First-principles data

ωB97X-D3(BJ) predicts that gaseous RhI3⁺ (doublet, rearranged, cation of: rhodium triiodide) (remark: a ground state's spin is unsure) has a minimum Rh-I distance of 2.444 Å.